Computed values

Compound; Space group; Case; measured; Theory; Remark; Result
WMo; Cmme, no. 67; -; -; GGA-PBEsol; -; theoretical VBM–CBM gap 0.00 eV
Hf3Mn2Pd; P4/mmm; (110) surface, 9.0 Å film; -; r²SCAN; -; "electronic DOS in a window of about ±0.2 eV centered on the Fermi energy 0.715 states/eV per atom; spin polarisation of the electronic states near the Fermi level -10.52 %; largest single-site spin moment (m_max) 3.482 μB"
Hf4O; R-3, no. 148; neutral Vac_O (site 2 of 2), 30-atom supercell, O-rich conditions; -; BEEF-vdW; doubtful: it includes the strain energy of another functional's geometry; formation energy E_f 5.47 eV
Ba2Ta2O7(110) slab; C2/m, no. 12; t_film = 18.6 Å; -; GGA-PBEsol; -; surface energy γ 0.45 J m⁻²
Ta3NbW4; I4mm, no. 107; -; -; PET-OMat-S (machine-learned potential); -; bulk modulus K 230 GPa
WSTe; Imm2, no. 44; sheet, 2-layer-thick film; -; HSE06+D3(BJ); -; electron affinity 3.63 eV
La2IrPd(110) slab; Fm-3m, no. 225; t_film = 5.0 Å; -; GGA-PBEsol; -; surface energy γ 0.75 J m⁻²
RbCd4P2As; R-3m, no. 166; -; -; SG4; -; "Hill shear modulus 22.48 GPa; Hill-averaged Young's modulus 57.40 GPa; single-crystal elastic constant C11 87.50 GPa; single-crystal elastic constant C12 37.63 GPa; single-crystal elastic constant C13 22.55 GPa"
CoNiSi; Pnma, no. 62; -; -; MACE-MPA-0 (machine-learned potential); -; enthalpy of formation -0.49 eV/atom
MgLu3Rh3Cu2; Amm2, no. 38; -; -; r²SCAN; -; electronic DOS in a window of about ±0.4 eV centered on the Fermi energy 0.416 states/eV per atom
orthorhombic perovskite strontium zirconate; Pnma, no. 62; -; -; HSE06+BSE; -; "589 nm reflectivity 13.52 %; index of refraction at 589 nm 2.163"
CaPtPdGa2; I-4m2, no. 119; neutral Vac_Ca, relative to the pure elements, supercell of 25 atoms; -; SCAN; doubtful: it includes the strain energy of another functional's geometry; formation energy E_f 3.35 eV
BaSc4Al5; P4/mmm; -; -; GGA-PBEsol; -; bulk modulus K 63 GPa
Hf2Zr4CN5; Pmmm, no. 47; neutral Vac_Zr (site 1 of 3), supercell size: 48 atoms; -; rev-vdW-DF2; -; electronic DOS in a window of about ±0.4 eV centered on the Fermi energy 0.282 states/eV per atom
Au4Ag5InSn2; P3m1, no. 156; Zn_Sn (site 1 of 2), 1 in every 8 substituted; -; r²SCAN; -; electronic DOS in a window of about ±0.4 eV centered on the Fermi energy 0.285 states/eV per atom
beta-TaNO(110) slab; P2_1/c, no. 14; t_film = 3.5 Å; -; GGA-PBEsol; -; ionization potential 5.74 eV
In5GaTeSe5; -; neutral Vac_In (site 3 of 5) in a sheet, relative to the pure elements, supercell of 36 atoms; -; PET-OMAD-S (machine-learned potential); -; formation energy E_f 1.49 eV
B4As3P; P6_3mc, no. 186; -; -; PET-MAD-S 1.6 (machine-learned potential); -; volume per atom 13.2 Å^3/atom
Ba2FeNbO6; Fm-3m; Ta substituting for Nb, 1 in 4; -; HSE; "not the ground state; doubtful: it includes the strain energy of another functional's geometry"; energy of substitution -0.56 eV
Y8GaTe4S3; R-3m, no. 166; Se_Te (site 1 of 2), 1 in every 8 substituted; -; PET-MAD-S 1.6 (machine-learned potential); -; energy of substitution -0.81 eV
MgZr3Ti2; P4/mmm, no. 123; -; -; r²SCAN; -; electronic DOS in a window of about ±0.4 eV centered on the Fermi energy 1.034 states/eV per atom
IrAu2Zn5; Fmmm, no. 69; -; -; r²SCAN; -; electronic DOS in a window of about ±0.4 eV centered on the Fermi energy 0.259 states/eV per atom
TiAgIn(100) slab; C2/m, no. 12; t_film = 21.4 Å; -; r²SCAN; -; total magnetic moment per atom 0.39 Bohr magnetons per atom
La2Cu2O5; Pbam, no. 55; Zn_Cu, 1 in every 8 substituted; -; r2SCAN+SOC; -; electronic DOS in a window of about ±0.4 eV centered on the Fermi energy 0.226 states/eV per atom
TiNbTa8Mo2; P-1, no. 2; -; -; PET-OMat-S (machine-learned potential); -; enthalpy of formation -0.05 eV/atom
Sr2OsH6; Fm-3m; neutral Os interstitial, 72-atom cell, from the pure elements; -; r2SCAN+D3(BJ); -; formation energy E_f 4.35 eV
TiNb2Sn(110) slab; F-43m, no. 216; t_film = 7.0 Å; -; WC; -; electron work function 4.07 eV
In5Sn(10-10) slab; R32, no. 155; t_film = 6.6 Å; -; HSE; -; electron work function 3.99 eV
chalcopyrite cadmium germanium phosphide; I-42d, no. 122; As_Ge, 1 in every 8 substituted; undoped CdGeP2 (chalcopyrite, I-42d): band gap 1.8 eV (298 K); r²SCAN; -; "theoretical maximum gap around the Fermi energy 0.736 eV; theoretical highest occupied to lowest unoccupied eigenvalue gap 0.000 eV"
Ca4IrCu; C2/c, no. 15; -; -; GGA-PBEsol; -; Debye temperature from elastic constants 202.8 K
Cu2HgSiS4(100) slab; I-42m, no. 121; t_film = 8.1 Å; -; HSEsol+SOC; -; electron work function 6.34 eV
barium titanate (BaTiO3); C222_1, no. 20; Rb_Ba (site 2 of 2), 1 in every 6 substituted; -; GGA-PBEsol; -; "total spin moment ms of the cell 0.904 μB; largest single-site spin moment (m_max) 0.159 μB"